First-principles data

Calculations on the transition state in the aqueous cleavage of the Zr-N bond of Zr(OH)3-NHZr(OH)3 (a cluster model of the oxidised surface of a nitride of Zr) by OH⁻ (3 further explicit waters, etchant at 1 mol/L, hydrolysis; at this point: Zr-N breaks) with B3LYP-D4/C-PCM yield a Zr-N distance (bond to the leaving group) of 3.343 Å and a magnitude of the imaginary frequency of 87 cm-1.